Calculated properties

HSE06 at r2SCAN's lattice run on monoclinic HfO2 (P21/c), N on O's site, charge +2, at a 3-fold site of O, C1 symmetry finished: d(N–O) at the defect = 1.382 Å